Compound  Symmetry  Theory  Remark  Energy of mixing from Co5Ni4Cu3 and Co5Ni4Ag3 in the Cm structure [meV/atom]
AgCu2Ni4Co5  Cm, monoclinic  r²SCAN  doubtful: the cells may differ in a second way, such as a distortion that only some of them made, so their differences needn't come from the stated change  32.27